Simulation summary

r2SCAN gives A15 V₃Pd a B_0 of 212 GPa.

rVV10 gives In₉Ga₃SbSe₁₁ [No. 8] (close pair) (remark: doubtful: the reference from which the result counts may be unsound) an energy change ΔE on forming the pair from isolated defects of -0.104 eV.

LDA gives Mn2CoAl3 [P4/mmm] a DOS within ~0.4 eV of E_F of 0.524 states/eV per atom, a spin polarisation near the Fermi level of -29.38 % and a maximum local spin moment of 2.473 Bohr magnetons.

HSE06 gives substitutional N on the S site (next to 4 Cd) in Cd₅HgS₆ [No. 3] (1 in 12) a theoretical maximum bandgap in the neighbourhood of the Fermi energy of 1.548 eV and a theoretical energy gap between occupied and unoccupied states of 0.000 eV.